Calculated properties

At the r²SCAN+rVV10 level, a Ga2AsP (100) [zincblende (110)]/Si (100) junction, lattice match 3 shows a closest atomic contact across the interface of 2.34 angstrom.

According to r²SCAN with hybrid band edges, amorphous Al0.8Hf0.2O1.6/4H-SiC (remark: a learned potential made the glass; this method failed a lab check: barrier for electrons) has a CBO (barrier for electrons) of 1.22 eV.

At the r²SCAN+rVV10 with HSE06 band edges level, RbF (100)/CsICl2 (12-32) shows a valence band lineup (film measured from the substrate) of -0.873 eV and a conduction band lineup (film measured from the substrate) of 3.66 eV.

At the r²SCAN+rVV10 level, a Fe (110)/CaMgC2O6 (10-11) junction (remark: this method failed a lab check: work of separation) shows an ideal work of separation (W_sep) of 0.567 J m⁻².

At the r²SCAN+rVV10 level, Rh (001) on a rock salt-structured ZrN (001) substrate shows a separation work of 3.96 J m⁻², an adhesion work (no more than twice the surface energy of the metal) of 3.96 J m⁻², a wetting angle θ of 73.3 ° and an interlayer distance at the interface of 2.20 angstrom.

According to r²SCAN+rVV10 with HSE06 band edges, NaCl (100)/CuGaS2 (110), lattice match 2 has a valence band lineup (film measured from the substrate) of -2.90 eV and a conduction band lineup (film measured from the substrate) of 1.60 eV.

According to r²SCAN+rVV10 with HSE06 band edges, RbO (011)/CsO (010), lattice match 3 has a valence band lineup (film measured from the substrate) of 0.701 eV and a conduction band lineup (film measured from the substrate) of 0.972 eV.

At the r²SCAN+rVV10 level, a LaBi (100)/MgO (100) junction (remark: this method failed a lab check: work of separation) shows an ideal work of separation (W_sep) of 0.465 J m⁻².

At the r²SCAN+rVV10 level, Fm-3m CaS(100) on Pna21 CdP2(100) shows an ideal work of separation (W_sep) of 0.470 J m⁻², a closest atomic contact across the interface of 2.74 angstrom and an interface dipole (ID) of -0.720 eV.

According to r²SCAN+rVV10 with HSE06 band edges, GeS (100)/SiC (110) (F-43m) has a valence band lineup (film measured from the substrate) of 0.702 eV and a conduction band lineup (film measured from the substrate) of 0.166 eV.

According to r²SCAN+rVV10, a LaZn (100)/CdGeAs2 (100) junction (remark: this method failed a lab check: work of separation) has an ideal work of separation (W_sep) of 2.96 J m⁻².

At the r²SCAN+rVV10 level, a hexagonal BN (0001)/SiGe (110) junction, lattice match 2 shows an ideal work of separation (W_sep) of 0.268 J m⁻², a closest atomic contact across the interface of 3.44 angstrom and an interface dipole (ID) of -0.336 eV.

At the r²SCAN+rVV10 with HSE06 band edges level, cubic ZnS (110)/ZnGeN2 (010), lattice match 2 shows a valence band lineup (film measured from the substrate) of 0.598 eV and a conduction band lineup (film measured from the substrate) of 0.738 eV.

At the r²SCAN+rVV10 level, a CaSO4 (001)/ZnO (10-10) junction shows an ideal work of separation (W_sep) of 0.616 J m⁻², a closest atomic contact across the interface of 2.04 angstrom and an interface dipole (ID) of -0.287 eV.

At the r2SCAN level, CoPt on top of amorphous ZrO2 (remark: a learned potential made the glass; this method failed a lab check: effective work function on HfO₂) shows an effective metal work function of 4.81 eV.

According to PBEsol, Hf2TiHg3B4 (P-3m1) has a net magnetization of 0.00 μB/atom.